Calculated properties

PBEsol run on ordered Ta0.5Nb0.5VO5 (Pm) (remark: doubtful: it includes the strain energy of another functional's geometry) finished: enthalpy of mixing ΔH_mix from the Pmc21 end members TaVO5 and NbVO5 = 0.047 meV atom⁻¹